Computed values

We ran r²SCAN on the (010) surface of UFeSi (Pnma) (3.8 Å film) and found that its average nearest-neighbor distance ⟨d_NN⟩ is 2.141 Å, its film thickness measured between the outermost atomic centers is 2.670 Å and its shortest interatomic contact is 2.024 Å.

We ran EV93 on NbPt3Al2 (P4/mmm, no. 123) and found that its near-Fermi-level density of states (DOS, window half-width ≈ 0.2 eV) is 0.498 states/eV per atom.